r2SCAN meta-GGA predicts that tetragonal TiZnCu2Se4 (I-42m, no. 121) has a density of 5.26 g/cm³ and a cohesive energy of 3.72 eV/atom.

r2SCAN meta-GGA gives hexagonal Ir2Ba3O9 (P63/mmc, no. 194) a volume of 15.3 Å³ per atom.

r²SCANh gives orthorhombic Ti2ZrZn3N6 (Pna21, no. 33) (remark: without LO-TO splitting) a highest zone-center phonon frequency of 810 cm⁻¹.

anisotropic Eliashberg theory in r²SCAN gives HfNb5Mo6 (P4/mmm) a superconducting temperature by anisotropic Eliashberg theory in r2SCAN of 5.0 K.